Calculated properties

| Compound | Space group | Theory | Remark | Average electron effective mass [mₑ] |
|---|---|---|---|---|
| triclinic AgCuSe<sub>4</sub>O<sub>10</sub> | P-1 | HSE06+D3(BJ) | doubtful | 1.96 |
| tetragonal Cd<sub>2</sub>AsCl | I-42d | PBEsol+D3 | - | 0.08 |